| crystal | space group | system | functional | remark | electron band mass [m_e] |
|---|---|---|---|---|---|
| tetragonal VInO4 | I4_1/a, #88 | fixed ScVO4 cell | SCAN | - | 1.26 |
| rhombohedral AgCN | R3m, #160 | biaxially strained by +0.5% in the (11-20) plane | rev-vdW-DF2 | - | 0.64 |
| triclinic C6H7FO3 | P1, #1 | - | r²SCAN+D3(BJ) | - | 1.97 |
| rhombohedral ordered Rb0.5K0.5ClF6 | R-3, #148 | biaxially strained by -2% in the (11-20) plane | r2SCAN | doubtful | 3.02 |
| tetragonal ordered W0.75Mo0.25O3 | I4mm, #107 | at 9 GPa | HSE06 | doubtful | 0.27 |
| monoclinic ordered Hf0.25Zr0.75O2 | C2/m, #12 | - | PBEsol | doubtful | 0.77 |
| hexagonal ZnMg2BN3 | P6_3/mmc, #194 | biaxially strained by -2.25% in the (0001) plane | PBEsol | - | 0.23 |
| tetragonal CdSrRb2Sb2 | P-4m2, #115 | - | HSE06 | - | 0.13 |